DFT results

1. tetragonal CoPtNi in I4mm, neutral antisite Pt on the Ni sublattice (PtNi), 27-atom supercell: PBEsol density of states within about 0.4 eV of the Fermi level 1.156 states/eV per atom, spin polarisation near the Fermi level -54.49 %, net spin moment of the cell 24.97 μB, largest spin moment on one atom 1.848 μB
2. hexagonal HfZr<sub>3</sub> in P6<sub>3</sub>/mmc, Na substituting for Zr (NaZr), 8.33% Na-doped: PBEsol density of states within about 0.4 eV of the Fermi level 1.007 states/eV per atom
3. PdNi2 in Immm: PBEsol net moment 0.5 μB/atom
4. NbWTi2O8 in Pm: LDA volume 11 Å³/atom